Calculated properties

Compound; Symmetry; Functional; Formation enthalpy [eV/atom]
monoclinic Na2PbBiBr8; P2/m; r2SCAN+rVV10; -1.06
monoclinic PtRh5Te12; C2/m; r2SCAN+rVV10; -0.42